DFT results

optB86b-vdW gives orthorhombic BiAsSe₃ (Pnma, orthorhombic) a volume of 26.4 Å³ per atom.
r2SCAN gives the (021) surface of TbPdGa2 (Cmcm) a surface energy of 1.42 J/m².